Calculated properties

When the reaction chain-C6* → 2 CCC* on Si-terminated PtSi(011) (axes b < a < c) (chain-C6: a chain of bare carbon atoms) is calculated with RPBE//rev-vdW-DF2, the activation barrier relative to the adsorbed reactant is 2.60 eV.
When Be-substituted InGaZnO$_{4}$ (R3m, 25% of the Zn sublattice, 3.1×10²¹ cm⁻³) (crystal with Ga and Zn in separate layers, periodic array of neutral dopants, at the undoped r2SCAN lattice, no spin-orbit coupling) is calculated with r2SCAN (remark: not checked against measurements), the ΔE$_{V}$ on doping (host-core aligned) is -0.155 eV, the retained spectral weight at the valence band maximum (VBM) is 69 %, the fraction of the valence band edge state on beryllium is 0.2 %, the CBM shift upon doping, with host-core alignment is 0.055 eV, the band-unfolding weight of the CBM state is 99 % and the atom-projected weight of Be at the conduction band edge E$_{C}$ is 1.4 %.
When the Li–Cs pair (neutral atoms, isolated) (lowest electronic state found, relative to the separate atoms) is calculated with scalar-relativistic PBE0 (remark: not checked against measurements), the two-body interaction energy at 2.4 Å separation is 0.763 eV, the two-body interaction energy at 2.6 Å separation is 0.294 eV, the two-body interaction energy at 2.8 Å separation is -0.057 eV and the two-body interaction energy at 3 Å separation is -0.307 eV.
We ran HSE06 (partly with r2SCAN force constants) + T-matrix and Boltzmann transport on Sb incorporated on the Zn sublattice in wurtzite zinc(II) oxide in #186 (charge +1, no free-carrier scattering, 1e20 defects/cm³, averaged over directions) (remark: the same calculation in r2SCAN missed its lab check on dopants that give free carriers; the defect's scattering is probably a little low) and found that its κ$_{L}$ (300 K, defect IFC perturbation only) is 23.6 W/m-K.
When a rearranged form of amorphous InGaZnO4 with OH, after replacing 1.7 OH per nm² by Cl (1.16 nm² cell) is calculated with r2SCAN+rVV10 (remark: one patch of a glass that a learned potential made), the Q$_{Bader}$ (mean, before modification) of surface Ga that ends up bonded to 1 added Cl is 1.96 e, the final-state mean Bader charge of surface gallium bonded to 1 added Cl is 1.88 e, the ⟨d(Ga–O)⟩ of the intact back bonds before modification for surface Ga bonded to 1 of the added Cl atoms is 1.857 Å and the mean bond distance from surface Ga carrying 1 added Cl to its back-bonded O neighbours, intact bonds, after modification is 1.852 Å.
When the reaction Si-O + HF → Si-F + H-O of one molecule with one Si-O bond in SiOₓ (amorphous, x = 1.5, cell formula Si$_{44}$O$_{66}$) (at one 1.66 Å bond picked for a low transition state, with the attacked Si bonded to 3 O and 1 Si, and the leaving O to 2 Si at an angle of 121° to the bond) is calculated with PBE0-D3(BJ) on r2SCAN+rVV10 geometries (remark: the same calculation in r2SCAN+rVV10 missed its lab check on reaction energies; the glass is a bond-switching model), the energy of reaction from the separated gas molecule and glass, negative when energetically favored is -0.32 eV.
We ran HSE06-D3(BJ)//r2SCAN+rVV10 with a ωB97M-V cluster correction on the reaction Si-H* + BCl3 → Si-BCl2* + HCl (ligand exchange on a hydrogen-ended surface) on Si(111):H (one H per top-layer Si) (1.15 nm² cell) (remark: not checked against measurements) and found that its E(pre-reaction complex) − E(surface) − E(gas-phase reactant) is -0.31 eV, its ΔE$_{rxn}$ (separated reactants → separated products) is 0.57 eV, its E(adsorbed products before desorption) − E(separated reactants) is 0.40 eV and its ΔE$_{des}$ (gaseous product) is 0.17 eV.
We ran r2SCAN on interstitial O in V in Im-3m (under 1 bar of O2, if no compound forms) (remark: this method missed its lab check on heats of solution; run without spin, though r2SCAN would give the crystal moments; beyond the dilute limit, so only a formal value) and found that its log₁₀ c$_{eq}$ (dissolved O atoms per host atom, T = 100 °C) is 60.1, its log₁₀ c$_{eq}$ (dissolved O atoms per host atom, T = 400 °C) is 31.4 and its log₁₀ c$_{eq}$ (dissolved O atoms per host atom, T = 800 °C) is 18.1.